Calculated properties

We ran r2SCAN+rVV10 on the band of the symmetric C-H stretch of CH3 bonded to N (the lower in wavenumber of 2 such; 3 modes per cell) at the reacting site after the step Hf(NEtMe)4 → Hf(NEtMe)3* + NEtMe* on Si(100)-p(2×2) (clean, buckled dimers) (1.2 nm² cell) (remark: not checked against measurements; this method's intensities are noisy on Si and Ge, and weak ones by twofold or more; the product may have lower forms) and found that its per-cell infrared absorption intensity for light polarized normal to the surface is 33 km/mol.
When the band of the antisymmetric C-H stretch of CH2 bonded to C and N (mixed with the symmetric C-H stretch of CH3 bonded to C; 2 modes per cell) at the reacting site after the step O-H* + O-Hf(NEtMe)3* → (O)2Hf(NEtMe)2* + HNEtMe (earlier: Hf(NEtMe)4 binds at O-H and loses NEtMe as HNEtMe) on a-SiO₂ (4.1 OH/nm²) (1.5 nm² cell) is calculated with PBEsol (remark: not checked against measurements; one small patch, and a learned potential made the glass; the product may have lower forms), the per-cell infrared absorption intensity for light polarized normal to the surface is 5.8 km/mol.
We ran PBEsol on the band of the rock of CH3 bonded to Si (the 2nd highest in wavenumber of 3 such; one mode per cell) at the reacting site after the step N-H* + SiMe3Cl → N-SiMe2Cl* + CH4 on β-Si3N4(0001) with 6.0 NH2 and 6.0 NH per nm² (1.5 nm² cell) (remark: not checked against measurements; the product may have lower forms; rough, from few k-points) and found that its per-cell infrared absorption intensity summed over x and y in the surface plane is 73 km/mol.
When the band of the symmetric Ru-C stretch of CH3 bonded to three Ru (mixed with the skeletal bend at Ru bonded to C and 9 Ru; one mode per cell) at the reacting site before the step Me* + H* → CH4 (earlier: CH4 dissociates at a bond to H) on pristine Ru(0001) slab (1.0 nm² cell) is calculated with r2SCAN+rVV10 (remark: not checked against measurements), the per-cell infrared absorption intensity for light polarized normal to the surface is 0.5 km/mol.